DFT results

[r2SCAN molecular dynamics] free h-BN monolayer in vacuum, recoil ejection of N from the surface, one trajectory, outermost N atom with 3 N-B bonds to the surface given 21.58 eV at 50° from the outward surface normal, random unshadowed azimuth, cell area 4.06 nm², T = 0 K: peak pull-back force F_max(N) = 3.81 eV/Å, outward normal displacement of N at peak force = 2.14 Å, θ_exit (from the surface normal, as the N comes clear) = 20 °, lateral kinetic energy of the N atom as it clears the surface = 0.14 eV, slab KE as N clears the surface = 4.58 eV, max. displacement in the slab as the N gets clear = 0.71 Å
[DFT-r2SCAN] tantalum disilicide (P6222, #180), C40 crystal, stretched in the [10-10] direction, cell otherwise free to relax: transverse strain along [-12-10] at 15% tensile strain = -2.4 %, transverse strain along [-12-10] at 17.5% tensile strain = -2.5 %
[r2SCAN+rVV10] α-MoO3(010) (initially bare) at a coverage of 3.1 HCl/nm², 1.29 nm² surface cell (remark: a rebuilt layer, which a real surface needn't reach; the slab may be too thin): mean Bader charge of lifted surface Mo bonded to 3 Cl from the added atoms, before modification = 2.80 e, average Bader charge after modification on lifted surface Mo bonded to 3 added Cl = 2.50 e, Mo–O bond length before modification, averaged over the intact back bonds of raised surface Mo bonded to 3 added Cl = 1.750 Å, final mean length of the Mo–O back bonds that survive modification, for surface Mo lifted and bonded to 3 added Cl = 2.184 Å
[DFT (LDA)] HfO2:Sc (Pca2₁, 6.25% cation-site substitution, 1.56% of O sites vacant for charge balance), (111) layer, 0% biaxial strain, one quasi-random Hf30Sc2O63 structure, lowest polarization-inversion path found with no constraint on the path, 32 formula units (remark: not checked against measurements): ferroelectric switching energy barrier = 42.8 meV per formula unit
[DFT-r2SCAN] pristine Si0.5Ge0.5(100) in the p(2×2) asymmetric-dimer configuration, recoil ejection of Si from the surface, kick along the outward normal to the Si atom, which has 3 Si-Ge and 1 Si-Si bonds to the surface and lies 1.55 Å below the highest atom, 1.22 nm² cell at 0 K (remark: Bader's method divides the host's own bonds unreliably): Bader partial charge on the recoil silicon atom before it is kicked = 0.24 e, mean Bader charge on the bonded Ge neighbors before the kick = -0.14 e, mean Bader charge on the bonded Si neighbors before the kick = -0.15 e
[DFT-HSE06] HfZrO4 (Pc), F on O's site next to Ga on Hf's site, polar orthorhombic phase, Hf and Zr in alternate (001) planes, charge -1, spin 1/2, on the O site with 2 Hf and 1 Zr at a mean 2.11 Å, about C1 symmetry, nucleus: O with 1 Ga at 2.00 Å and 2 Zr at 2.01 to 2.12 Å, 2.0 Å from the atom with the most spin (remark: this charge is never the stable one): isotropic hyperfine interaction with the oxygen-17 nucleus = -53.4 MHz, A_dip(¹⁷O) (A∥ = A_iso + 2A_dip) = -6.03 MHz, e²qQ/h for ¹⁷O = -2.38 MHz, quadrupolar asymmetry parameter ηQ = 0.61, site spin magnetisation (Voronoi-cell integration) = 0.045 electrons, integrated s spin density inside the atomic PAW sphere = 0.006 electrons
[r2SCAN+rVV10//rev-vdW-DF2] the sublimation 1/3 Na3(C7H18NSi)3(s) → NaC7H18NSi(g) (C7H18NSi has SMILES CC(C)(C)[N-][Si](C)(C)C), molecular crystal, space group P-1, 2 formula units per primitive cell, an ordered model of a disordered crystal (remark: the same calculation in rev-vdW-DF2 missed its lab check on differences between like compounds): static sublimation energy without vibrational contributions = 169.3 kJ/mol, enthalpy of sublimation at 298 K, estimated as the static sublimation energy minus 2RT = 164.3 kJ/mol
[r2SCAN+rVV10] clean (110) surface of rutile-phase GeO2 following HF adsorption to a coverage of 1.9 molecules/nm², 1.07 nm² surface cell (remark: sensitive to the slab's thickness): mean Bader charge before modification of surface Ge bonded to 1 F of the added atoms = 2.53 e, mean Bader charge of surface Ge bonded to 1 added F, after modification = 2.62 e, pre-modification average Ge–O back-bond distance (bonds that remain unbroken) at surface Ge sites that bind 1 added F = 1.852 Å, mean Ge–O back-bond length after modification, intact back bonds of surface Ge bonded to 1 added F = 1.910 Å
[DFT-r2SCAN] niobium disilicide (P6222, #180), Re diffusing by the vacancy mechanism, on the Nb sublattice, in a pair with one Nb vacancy (remark: not checked against measurements; activation energies built on it missed their lab check): Em along [001] = 5.35 eV, upper bound on the 3D migration barrier = 5.51 eV, highest saddle-point energy for solute jumps, relative to the most stable solute–vacancy pair = 5.35 eV
[HSE06 (partly with r2SCAN force constants) + T-matrix and Boltzmann transport] α-gallium oxide, Fe_Ga, charge state +2, 3 unpaired electrons, free-carrier scattering neglected, defect concentration 1 × 10²⁰ cm⁻³, directionally averaged (remark: the same calculation in r2SCAN missed its lab check on dopants that give free carriers; the defect's scattering is probably a little low; leaves out scattering by the defect's spin or reorientation): lattice thermal conductivity at room temperature with a boundary scattering length of 20 nm = 5.24 W/(m·K), lattice thermal conductivity at room temperature with a boundary scattering length of 100 nm = 7.81 W/(m·K), lattice thermal conductivity at room temperature with a boundary scattering length of 1000 nm = 11.3 W/(m·K)
[DFT-PBEsol] lone Ti atom adsorbed on Ta(110) with both in-plane lattice constants expanded by 3% (remark: not checked against measurements; functionals disagree on its spin): minimum activation energy for surface diffusion by hopping = 0.376 eV
[LAK on r2SCAN geometries] amorphous In-Ga-Zn oxide (In:Ga:Zn = 3:2:1), O atom (bonded to 1 In, 1 Ga and 2 Zn; 2.80 Å from the defect) at interstitial H (charge +1; as a hydroxyl; nearest metals Ga at 2.4 Å, Zn at 2.4 Å, Zn at 2.6 Å, In at 2.6 Å and In at 2.7 Å) (remark: such values missed their lab check; a learned potential made the glass): nuclear quadrupole coupling constant C_Q of ¹⁷O = -2.01 MHz